{"formula": "triclinic Gd3La13O24", "sg": "P1", "xc": "r²SCAN", "bulk modulus B0 [GPa]": 123}
{"formula": "Y4Zn3Al", "sg": "Pmmm", "xc": "r²SCAN", "minimum Y–Zn interatomic distance [Å]": 3.07, "minimum Y–Al interatomic distance [Å]": 3.10}
{"formula": "orthorhombic AlGa3IrSr", "sg": "Pmma", "xc": "r²SCAN", "absorption cross section per unit volume of a small sphere in water from 400 to 700 nm [μm²/μm³]": 12, "absorption cross section per unit volume of a small sphere in water from 700 to 1350 nm [μm²/μm³]": 4.5}
{"formula": "monoclinic C8H8CdN6S2", "sg": "P21/c", "xc": "r2SCAN+rVV10", "mean Bader charge on cadmium atoms [e]": 1.28, "mean Bader charge on carbon atoms [e]": 0.61, "mean Bader charge on nitrogen atoms [e]": -1.35, "mean Bader charge on hydrogen atoms [e]": 0.22, "mean Bader charge on sulfur atoms [e]": 0.13}
{"formula": "orthorhombic AlBCs2S4", "sg": "Fddd", "xc": "r2SCAN+rVV10", "hole mass along the a-axis [m₀]": 1.0, "hole effective mass along b [m₀]": 1.8, "hole mass parallel to the c-axis [m₀]": 21}
{"formula": "C18H16FN", "sg": "P-1", "xc": "r²SCAN", "Eg (r2SCAN, no SOC) [eV]": 3.28}
{"formula": "monoclinic GaIn2Na3O6", "sg": "C2/m", "xc": "r²SCAN", "zz component of the In electric-field-gradient tensor in its principal axis system [×10²¹ V/m²]": 5.58, "quadrupole asymmetry parameter for indium": 0.06, "unsigned quadrupole coupling constant (QCC) of In [MHz]": 104, "highest In NQR frequency [MHz]": 17.4, "zz component of the Ga electric-field-gradient tensor in its principal axis system [×10²¹ V/m²]": 1.54, "quadrupole asymmetry parameter for gallium": 0.53}
{"formula": "hexagonal RhTiZn6", "sg": "P-6m2", "xc": "r²SCAN", "cell volume per atom [A^3/atom]": 13.9}
{"formula": "hexagonal GaNbS2", "sg": "P-6m2", "xc": "r²SCAN", "unsigned quadrupole coupling constant (QCC) of Nb [MHz]": 35.9, "highest Nb NQR frequency [MHz]": 5.98, "zz component of the S electric-field-gradient tensor in its principal axis system [×10²¹ V/m²]": 1.71, "quadrupole asymmetry parameter for sulfur": 0.00, "unsigned quadrupole coupling constant (QCC) of S [MHz]": 2.86, "highest S NQR frequency [MHz]": 1.43}
{"formula": "BaCaAg2P2", "sg": "P-3m1", "xc": "r²SCAN", "cell volume per atom [A^3/atom]": 23.3}
{"formula": "C2H4CdCl2N4", "sg": "P21/c", "xc": "r2SCAN+rVV10", "second-order elastic constant C46 [GPa]": -4.2}
{"formula": "tetragonal BC2Ta3", "sg": "I4/mmm", "xc": "r²SCAN", "mean Bader charge on tantalum atoms [e]": 1.87, "mean Bader charge on boron atoms [e]": -1.68, "mean Bader charge on carbon atoms [e]": -1.97}